1. Sn₂CuAu (P3̄m1), (0001) biaxial strain, ε∥ = +3%, ε⊥ = 0: DFT (PBEsol) mean nearest-neighbour distance 2.698 Å, minimum first-shell coordination distance d_min of Au 2.618 Å, maximum first-shell bond length around gold 2.894 Å
2. InB₂P₃ (R3), (112̄0)-plane biaxial strain: +2%: HSE06@PBE calculated energy gap 0.96 eV
3. K2LiV3F12 (R-3m): PBE+U max. atomic spin moment ms 1.900 μB
4. HfZrSnS6 (P3m1), +1% biaxial strain in the (0001) plane: PBE+D3(BJ) hole effective mass (harmonic mean over directions) 0.686 m_e, E_strain 1.957 meV/atom, average of the two in-plane principal stresses (tension taken as positive) 1.521 GPa
5. Ba4PbSn5O15 (P4/mmm), -2% biaxial strain in the (001) plane: PET-OMAD-S (machine-learned potential) cell volume per atom 13.6 Å3/atom
6. MgGaInO₄ (R3m), (0001)-plane biaxial strain: -1.5%: DFT (PBEsol) calculated energy gap 2.15 eV
7. ordered Sc₀.₈In₀.₂N (R3̄m): DFT (PBEsol) CBM effective mass 0.36 m_e
8. Cr₃Nb₁₀Si (P6₃/mmc): DFT (PBE) max. atomic spin moment ms 0.000 μB